DFT results

[DFT-LDA] Ta2Nb2CrWN6 (P-6) (remark: doubtful): density of states within about 0.4 eV of the Fermi energy = 0.517 states/eV per atom
[DFT (PBE)] MoRu₃ (P3m1), uniaxially strained by +1% along [0001]: density of states within about 0.4 eV of the Fermi energy = 0.948 states/eV per atom, ΔE vs. the undeformed cell = 2.037 meV/atom, uniaxial normal stress (compression negative) = 4.799 GPa